{"compound": "Pca2_1 ZrO2 (111) slab in vacuum (3 cation layers)", "system": "c as the polar axis, uptake of 4 H2O per surface in a 46 Å² cell", "method": "r2SCAN+rVV10", "remark": "the same calculation in HSE06 missed its lab check; some molecules are loosely bound and turn easily; sensitive to the arrangement of H; the k-mesh can miss a band edge", "ionisation energy (from the bulk band edge, polarization's positive face) [eV]": 5.59, "ionisation energy (from the bulk band edge, polarization's negative face) [eV]": 6.09}
{"compound": "rutile-type TiO2", "system": "(111) film strained 50% of the way to the lattice of SnO2, space group Cc, the ideal rutile cell's axes a ≤ b", "method": "DFT (PBEsol)", "remark": "the same calculation in PBEsol on the r2SCAN+rVV10 structure missed its lab check", "optical permittivity along a": 6.80, "optical permittivity along b": 6.80, "optical permittivity along c": 8.41}
{"compound": "cyclo[C(CH3)CH2CH2CH2CH2]* on Al/Sc-terminated Al3Sc(111)", "method": "optB88-vdW//rev-vdW-DF2", "remark": "the same calculation in rev-vdW-DF2 missed its lab check", "formation energy (against CH4(g) and H2(g)) [eV]": 4.24}
{"compound": "an isolated pair of neutral V and Au atoms", "system": "lowest electronic state found, relative to the separate atoms", "method": "scalar-relativistic PBE0", "remark": "not checked against measurements", "interaction energy (2.2 Å apart) [eV]": -1.882}
{"compound": "surface decomposition of CH2CHCH2* to CH2CCH2* + H* on the Al termination of θ-CuAl2(001)", "method": "rev-vdW-DF2", "remark": "this method missed its lab check", "activation barrier from the adsorbed reactant [eV]": 1.34}
{"compound": "amorphous InGaZnO4 with 6.9 OH per 100 Å² of surface", "system": "reaction [C6H5N]H* + Hf(NMe2)4 → [C6H5N]Hf(NMe2)3* + HNMe2 (Hf(NMe2)4 = tetrakis(dimethylamido)hafnium) at a full inhibitor layer of aniline (bound by aniline + OH* → C6H6N* + H2O; 4.3 per nm²), 1.16 nm² of surface per supercell", "method": "r2SCAN+rVV10", "remark": "not checked against measurements; one patch of a glass that a learned potential made; the slab has a lower form", "reaction energy (from the separated reactants to the separated products) [eV]": 2.08}
{"compound": "gas-phase reaction WCl5 + Si(NH2)4 → W(NH2)Cl4 + SiCl(NH2)3", "system": "second reactant: a molecular model of an amino group; surface modeled: silicon nitride", "method": "ωB97M-V//ωB97X-D3(BJ)", "remark": "another of the model's groups binds in the highest saddle, which may lie too low", "Eckart tunneling factor at the highest transition state (100 °C)": 1, "Eckart tunneling factor at the highest transition state (200 °C)": 1, "Eckart tunneling factor at the highest transition state (300 °C)": 1, "Eckart tunneling factor at the highest transition state (400 °C)": 1}
{"compound": "the gas-phase oxidative addition Pt(acac)2 + SiH4 → PtH(SiH3)(acac)2", "system": "acac: acetylacetonate", "method": "ωB97M-V//ωB97X-D3(BJ)", "remark": "this method missed its lab check on activation energies", "activation enthalpy at 298 K (from separated reactants, singlet path) [kJ/mol]": 109.3}